DFT results

compound	space group	system	method	remark	result
K2CdGeSe2S2	C2	-	DFT (PBEsol)	doubtful	orientationally averaged effective hole mass (harmonic average) 0.771 m0
tetragonal CoFeGe2Sc (100)	I-4m2	3.9-Å-thick slab	DFT (PBEsol)	-	γ_surf 1.71 J/m2
cubic CoGaMnTa	F-43m	Ni_Co, 1/8 substitution	PET-OMat-S (machine-learned potential)	-	substitution energy 0.28 eV
ZrCo2Al	Fm-3m	(110) surface, 6.4 Å film	DFT (PBEsol)	-	γ_surf 2.12 J/m2
tetragonal La3RhSe2 (110)	I4/mmm	12.1-Å-thick slab	r2SCAN meta-GGA	-	density of states N(E) averaged over approximately EF ± 0.2 eV 0.565 states/eV per atom
Ta6W5Mo	Immm	neutral Ta vacancy (next to 1 Mo and 7 W), 24-atom cell, from the pure elements	r2SCAN+SOC	doubtful: it includes the strain energy of another functional's geometry	formation energy E_f 5.14 eV
orthorhombic MgSe2TeZn2	Imm2	Bi_Mg, 1/5 substitution	EV93	-	net spin magnetisation per cell 0.995 μB; maximum local spin moment 0.320 μB
monoclinic CdHK2Sb (010)	P21/m	9.6-Å-thick slab	r2SCAN meta-GGA	-	electron affinity 1.80 eV
tetragonal BaCa4Zn	P4/mmm	B_i (q = 0), calculated in a cell of 24 atoms	r2SCAN+SOC	-	density of states N(E) averaged over approximately EF ± 0.4 eV 1.038 states/eV per atom
monoclinic AuPt2Zn6 (001)	C2/m	15.7-Å-thick slab	DFT (PBEsol)	-	γ_surf 1.23 J/m2
tetragonal Au7Ba2Bi	P-4m2	Sb_Bi, 1/4 substitution	DFT (PBEsol)	-	substitution energy -0.18 eV
monoclinic Li4N6Si2Sr3	C2/m	V_Sr (q = 0) (16-fold site), calculated in a cell of 45 atoms	DFT (PBEsol)	doubtful: the moment doesn't fit the electron count, so bands are partly filled on this k-mesh	calculated largest gap near EF 2.271 eV; calculated E_gap (HOMO-LUMO) 0.000 eV